Computed values

DFT-r2SCAN predicts that Ni at the Σ13(431)[-111] symmetric tilt GB in bcc Mo (substitutional (Mo replaced), solute loading 0.99 atoms per nm²) has a shortest Ni-Mo distance of 2.43 Å, a Bader charge of the Ni solute of -0.70 e and an expansion normal to the boundary, relative to the clean one of -0.06 Å.